{"compound": "Ti₂Ni₂GaBi", "space_group": "I4̄2d", "method": "DFT (r2SCAN)", "√⟨u²⟩ per Cartesian component for Ti at 0 K [Å]": 0.042, "√⟨u²⟩ per Cartesian component for Ni at 0 K [Å]": 0.039, "√⟨u²⟩ per Cartesian component for Ga at 0 K [Å]": 0.040, "√⟨u²⟩ per Cartesian component for Bi at 0 K [Å]": 0.029}
{"compound": "MgBe2Se3", "space_group": "Cc", "method": "DFT (r2SCAN)", "piezoelectric stress coefficient e_33 maximized over crystal orientation [C/m2]": 0.08, "maximum longitudinal piezoelectric coefficient d_33* [pC/N]": 1.1, "max. piezo charge constant d (shear mode) [pC/N]": 1.8, "hydrostatic d coefficient magnitude [pC/N]": 0.4, "highest longitudinal piezoelectric coefficient g [mV m/N]": 16.0, "maximum thickness-mode electromechanical coupling coefficient k_t² [%]": 0.1}